First-principles data

- non-crystalline Ga-Zn oxide of metal composition Ga:Zn = 5:1, O atom (bonded to 2 Ga and 1 Zn; to 3 Ga and 1 Zn without the defect; 2.90 Å from the defect) at an O vacancy (charge 0; the missing O was bonded to 3 Ga; nearest metals Ga at 1.4 Å, Ga at 1.5 Å, Ga at 2.1 Å, Ga at 3.2 Å and Ga at 3.3 Å): HSE06 on r²SCAN geometries (remark: such values missed their lab check; a learned potential made the glass) ¹⁷O quadrupolar coupling constant C_Q 3.56 MHz
- cubic AsRh2 (Fm-3m): PBEsol + Boltzmann transport (remark: the same calculation in r2SCAN missed its lab check) carrier mean free path of the electrons at 295 K, as the ρλ product over the electron-phonon resistivity 23.6 nm, current-weighted electron mean free path at 295 K 24.0 nm
- P21/c monoclinic phase of ZrO2 with Y dopants at 6.25% of cation sites and charge-neutralizing O vacancies at 1.56% of sites, clamped to the polar phase's (001) plane at +1% biaxial strain, in its own lowest orientation, one quasi-random Zr30Y2O63 cell: HSE06 on r²SCAN+rVV10 geometries (remark: not checked against measurements) energy referenced to the polar Pca21 film -49.2 meV per formula unit
- monoclinic HfO2 (P21/c), Se on O's site, on the O site with 4 Hf neighbours at a mean 2.20 Å, net spin 1 μB at charge +5 and 0 μB at charge +4: HSE (remark: it has rearranged away from the named sites; one charge is never the lowest (negative U); an unsure charge correction; the host itself traps this carrier about as well) E(+5/+4) - E_VBM 0.05 eV, E_CBM - E(+5/+4) 5.67 eV
- gas-phase dissociative ionization e⁻ + SiH(vinyl) → Si(vinyl) + H⁺ + 2 e⁻: CCSD(T)//ωB97X-D3(BJ) (remark: not checked against measurements) thermochemical threshold at 0 K 16.84 eV
- 2H-tungsten diselenide (P6_3/mmc), defect pair of a Se monovacancy and an interstitial H atom, 2H polytype, at the measured lattice, charge +1, C3v symmetry, local vibrational mode: the 2nd highest of 2, 2-fold degenerate: r²SCAN harmonic vibrational wavenumber 815 cm⁻¹, wavenumber ν̃ in the harmonic approximation from the smaller displacement set of the XC functional comparison 821 cm⁻¹, harmonic vibrational frequency of the deuterated defect (H → D) 577 cm⁻¹
- bare Si(100), with buckled dimers (p(2×2)), O atom (bonded to C; O-C 1.18 Å) of intact adsorbed Co(CO)3(NO), coverage 0.85 per nm²: PBEsol ΔSCF on r²SCAN+rVV10 geometries (remark: not checked against measurements; less sure, as electrons probably drifted into a level that the hole pulls down) O 1s core-electron binding energy shift (ΔCEBE) relative to O bound to C in an isolated Co(CO)3(NO) molecule -3.38 eV
- reaction Ta(CH3O)5(g) + Si2H6(g) → TaSi2(s) + 5 CO(g) + 21/2 H2(g): ωB97M-V with measured sublimation enthalpies and rev-vdW-DF2's formation energy of the solid (remark: this method missed its lab check) ΔH_rxn(298 K) 6.85 eV